Calculated properties

With HSE06, we obtain for triclinic Hf₃ZrO₈ (space group P1, #1) a net magnetic moment of 0.00 μB/atom.
With r²SCAN+D4, we obtain for PtTe (space group R-3m) a net magnetic moment of 0.00 μB/atom.
Calculations on trigonal SrGeTeO₆ (space group P312, #149) with r2SCAN yield a net magnetic moment of 0.00 μB/atom.
Calculations on tetragonal MnNi₂ (space group P4/mmm, #123) with r2SCAN yield a net magnetic moment of 0.96 μB/atom.
Calculations on Co2GaAl (space group P4/mmm) with r2SCAN yield a net magnetic moment of 0.00 μB/atom.
With r2SCAN, we obtain for CuGePSe (space group Pca21) a net magnetic moment of 0.00 μB/atom.
Calculations on monoclinic CuZnP₂O₇ (space group C2, #5) with r²SCAN+U yield a net magnetic moment of 0.00 μB/atom.
With r²SCAN+U, we obtain for Fe2O(PO4) (space group C2/c) a net magnetic moment of 0.00 μB/atom.